Calculated properties

Ag2Zr2Si3Ge [P-4m2, tetragonal] by SOGGA -> density of states within about 0.4 eV of the Fermi energy 0.403 states/eV per atom